DFT results

Compound; Symmetry; Functional; Result
NbHfCAs; P-3m1, trigonal; r²SCAN; magnetic moment per atom 0.00 μB/atom
Hg5Ca7O6Br12; Pm, monoclinic; r2SCAN+rVV10; atomic volume 24.7 A^3/atom
YNiIr3Zn; P-6m2; r²SCAN; magnetic moment per atom 0.00 μB/atom
YBr4O4Cl; P-1, triclinic; r2SCAN+rVV10; calculated lowest direct bandgap 1.50 eV
ScNiGa5; P4/mmm; r2SCAN+rVV10; magnetic moment per atom 0.00 μB/atom
PdMgCa3; Pm-3m, cubic; r²SCAN; atomic volume 34.5 A^3/atom
TaSn2GaO8; P2, monoclinic; HSE06; calculated lowest direct bandgap 4.53 eV
Li4MgSb2; R3m; r²SCAN; atomic volume 20.5 A^3/atom
SnI2Cl6; I4/m; HSE06; calculated lowest direct bandgap 1.66 eV
AgKSe; P4/nmm, tetragonal; a calculation of effective masses (r2SCAN on HSE06's structure, without spin-orbit coupling); "effective hole mass m_h* along the direction of smallest mass 0.64 m_0; effective hole mass m_h* along the direction of largest mass 44.02 m_0; energy separation to the next band at the valence band maximum 0.00 eV; smallest splitting between the lowest and next conduction bands near the conduction band minimum 2.05 eV; minimum energy spacing between the highest and second-highest valence bands near the band edge 0.00 eV; direction-averaged effective mass of electrons or holes, whichever is heavier (r2SCAN) 0.95 m_0"
Ti2WAl; Fm-3m; PBEsol, fully quasi-harmonic; PBEsol orientation-averaged coefficient of linear thermal expansion α at 300 K in the full quasiharmonic approximation 7.2 10⁻⁶/K
monoclinic silver dimolybdate; P21/c, monoclinic; r2SCAN with independent particles and HSE06's gap, at long wavelengths; "independent-particle birefringence Δn in the long-wavelength limit 0.030; static refractive index in the independent-particle approximation 2.35"